DFT results

[PBEsol] SnLa3Sb2 (Immm, orthorhombic), neutral Sn_Sb defect, 30 atoms/cell: density of states within about 0.4 eV of the Fermi level = 0.668 states/eV per atom
[r2SCAN+SOC] Ti5Te8 (C2/m): density of states within about 0.4 eV of the Fermi level = 0.765 states/eV per atom
[rVV10] ZrPt3Se5Te3 (P3m1), neutral Se vacancy (site 1 of 5), 36-atom cell: density of states within about 0.4 eV of the Fermi level = 0.408 states/eV per atom
[r²SCAN] Ag2ScSr (P4/mmm, tetragonal): density of states within about 0.4 eV of the Fermi level = 0.768 states/eV per atom
[TM] Ga4La3Cl (I4/mcm, tetragonal), Al_Ga defect, substituted fraction x = 1/16: density of states within about 0.4 eV of the Fermi level = 0.398 states/eV per atom
[LDA] Ni7PdGe2Si6 (Pm, monoclinic), neutral Ge_Ni defect (next to 2 Ni, 2 Pd and 6 Si), 32 atoms/cell: density of states within about 0.4 eV of the Fermi level = 0.361 states/eV per atom
[PBEsol] In2PtHf6 (P-62m, hexagonal), neutral V_Hf defect (13-fold site), 27 atoms/cell: density of states within about 0.4 eV of the Fermi level = 0.864 states/eV per atom
[HSE06] Nb2TiVS6O2 (C2/m): density of states within about 0.4 eV of the Fermi level = 0.113 states/eV per atom, spin polarisation near the Fermi level = 13.05 %, largest spin moment on one atom = 1.804 μB
[HSE06] GaZn3Ag12 (P4/mmm, tetragonal), neutral V_Ag defect (site 4 of 5), 32 atoms/cell: density of states within about 0.4 eV of the Fermi level = 0.242 states/eV per atom
[PBEsol] Sn2Si5 (P1, triclinic), B_Si defect (site 10 of 10), substituted fraction x = 1/20: density of states within about 0.4 eV of the Fermi level = 0.112 states/eV per atom
[HSE06] NiRhMg4 (I422, tetragonal), neutral V_Mg defect, 24 atoms/cell: density of states within about 0.4 eV of the Fermi level = 0.328 states/eV per atom
[r²SCAN] ZrSi2 (C2/c), Sb substituting for Si (next to 2 Si and 6 Zr), 1 in 20: density of states within about 0.4 eV of the Fermi level = 0.294 states/eV per atom
[HSE06] Sr2AuIn6 (P-3m1), Ag substituting for In, 1 in 36: density of states within about 0.4 eV of the Fermi level = 0.445 states/eV per atom
[SG4] Cu4RhTi (F-43m, cubic), neutral V_Rh defect, 24 atoms/cell: density of states within about 0.4 eV of the Fermi level = 0.616 states/eV per atom
[PBEsol] Sn2La5O12 (C2/m, monoclinic), neutral V_O defect (site 1 of 4), 38 atoms/cell: density of states within about 0.4 eV of the Fermi level = 0.000 states/eV per atom
[r²SCAN] Sn3Pt2 (P6_3/mmc, hexagonal), Sc_Sn defect (10-fold site), 4.17% Sc substitution: density of states within about 0.4 eV of the Fermi level = 0.308 states/eV per atom
[r2SCAN+SOC] SnZrHfN (P-6m2, hexagonal): density of states within about 0.4 eV of the Fermi level = 0.421 states/eV per atom
[r²SCAN] Ag2Pt3W (P4/mmm, tetragonal): density of states within about 0.4 eV of the Fermi level = 0.571 states/eV per atom
[MVS] Au5Ta (Amm2, orthorhombic), Zr_Ta defect, substituted fraction x = 1/6: density of states within about 0.4 eV of the Fermi level = 0.474 states/eV per atom
[BEEF-vdW] NiInO3 (Pnma, orthorhombic): density of states within about 0.4 eV of the Fermi level = 0.273 states/eV per atom, spin polarisation near the Fermi level = 22.29 %, largest spin moment on one atom = 0.710 μB
[HSE06] BiCoLa2Ca (P4/mmm, tetragonal): density of states within about 0.4 eV of the Fermi level = 0.455 states/eV per atom
[HSE06] Ru5Co3Ge2Si6 (P4mm), Ni substituting for Si (site 4 of 6), 16.7% Ni: density of states within about 0.4 eV of the Fermi level = 0.181 states/eV per atom, spin polarisation near the Fermi level = 8.33 %, largest spin moment on one atom = 1.913 μB
[LDA] CoYSi (P4/nmm, tetragonal), neutral Si_Co defect, 24 atoms/cell: density of states within about 0.4 eV of the Fermi level = 0.862 states/eV per atom, net spin moment of the cell = 0.017 μB, largest spin moment on one atom = 0.003 μB
[SOGGA] Al2CuAg2 (R-3m, rhombohedral): density of states within about 0.4 eV of the Fermi level = 0.311 states/eV per atom